{"formula": "YAlF6", "sg": "Fm-3m", "xc": "PET-MAD-S 1.6+D3(BJ) (machine-learned potential)", "energy of formation [eV/atom]": -4.15}
{"formula": "AlSeF", "sg": "C2/m", "xc": "rSCAN", "remark": "doubtful: it includes the strain energy of another functional's geometry", "energy of formation [eV/atom]": -2.12}
{"formula": "PtSiS", "sg": "Pca21", "xc": "PET-MAD-S 1.6 (machine-learned potential)", "energy of formation [eV/atom]": -0.84}
{"formula": "AlBiSe", "sg": "P21/m", "xc": "r²SCAN+rVV10", "energy of formation [eV/atom]": -0.50}
{"formula": "InB4N3P2", "sg": "Cm", "xc": "PBEsol", "energy of formation [eV/atom]": -0.38}
{"formula": "Cs2SiCl6", "sg": "Fm-3m", "xc": "PET-MAD-S 1.6 (machine-learned potential)", "energy of formation [eV/atom]": -1.81}
{"formula": "Fr2NbSeICl4", "sg": "I4mm", "xc": "PET-MAD-S 1.6 (machine-learned potential)", "energy of formation [eV/atom]": -1.74}
{"formula": "CaIr2SiSn", "sg": "I4mm", "xc": "vdW-DF-cx", "energy of formation [eV/atom]": -0.67}